Computed values

formula  system  method  remark  ¹¹⁵In NQCC (C_Q) [MHz]  quadrupolar asymmetry parameter η_Q
InGaZnO4 in a low-density amorphous state at 4.75 g/cm³  In atom (with a share of the trapped electrons; neighbours O at 2.08, 2.17, 2.27 and 2.54 Å; nearest metal Ga at 2.61 Å; 1.46 Å from the defect) at an O vacancy (charge 0; the missing O was bonded to 2 In and 1 Ga; nearest metals In at 1.5 Å, Ga at 1.9 Å, Zn at 3.0 Å, In at 3.1 Å and Ga at 3.4 Å)  LAK on r²SCAN geometries  such values missed their lab check, which had only other elements; a learned potential made the glass; includes a lasting rearrangement of the glass; the sign means little, as η is near 1  -353  0.95